PET-OMat-S (machine-learned potential) predicts that tetragonal Cs2PdH2 (I4/mmm, tetragonal) has a formation enthalpy of -0.25 eV/atom.
PET-OMat-S (machine-learned potential) gives monoclinic KAgAu2Se2 (C2/m, monoclinic) a formation enthalpy of -0.46 eV/atom.
r²SCAN+SOC predicts that trigonal In5AlSb6 (P3m1, trigonal) has a formation enthalpy of -0.23 eV/atom.
BEEF-vdW predicts that tetragonal Ti3Ni2Ga (P4/mmm, tetragonal) has a formation enthalpy of -0.38 eV/atom.